DFT results

| crystal | space group | functional | magnetic moment [μB per atom] |
|---|---|---|---|
| CrN | P-6m2 | r²SCAN | 0.00 |
| CuMgF4 | I4/mcm | r2SCAN+U | 0.00 |
| Co3Pt | Pmm2 | r²SCAN | 1.51 |
| CrRh6Ga | P4/mmm | r²SCAN | 0.00 |